trigonal HgCd₂F₆ (P-3m1); WC; average electron effective mass 0.38 m_e
gallium(II) sulfide, 2D sheet, in-plane uniaxial ε = -0.8%, ⊥ shortest lattice translation; revPBE+D3(BJ); electron affinity χ 3.7 eV